Simulation summary

| Compound | Symmetry | Method | Remark | Result |
|---|---|---|---|---|
| MgZn2N2 | P-3m1 | r2SCAN+SOC | The undoped crystal's own electrons and holes change the coefficient by 10 μV/K or more up to 10¹⁸ per cm³ at 600 K and up to 10¹⁹ at 900 K, and the second set's often at heavier doping and lower temperature too. Those values, of which some even have their sign reversed, hang on the gap, and on giving electrons and holes the same relaxation time. r2SCAN usually makes a gap too narrow. HSE06 gives these bands a gap of 1.45 eV | undoped Seebeck coefficient (a, 600 K) -392 μV/K; undoped Seebeck coefficient (a, 900 K) -246 μV/K; undoped Seebeck coefficient (c, 600 K) -540 μV/K; undoped Seebeck coefficient (c, 900 K) -365 μV/K |
| BaAg2SnSe4 | I222 | HSE06+SOC | - | undoped Seebeck coefficient (600 K) -98 μV/K; undoped Seebeck coefficient (900 K) -23 μV/K |